Computed values

PBE gives the MnNi2 (110) surface [No. 139] (film thickness 3.7 Å) a magnetic moment per atom of 1.75 μ_B/atom.
PW91 predicts that the Ni3Fe (100) surface [No. 59] (film thickness 4.0 Å) has a magnetic moment per atom of 1.23 μ_B/atom.
PW91 predicts that the MnZnPd2 (110) surface [No. 47] (film thickness 9.0 Å) has a magnetic moment per atom of 1.11 μ_B/atom.
PBEsol predicts that the Cr2AsSb (100) surface [No. 31] (film thickness 7.3 Å) has a magnetic moment per atom of 1.37 μ_B/atom.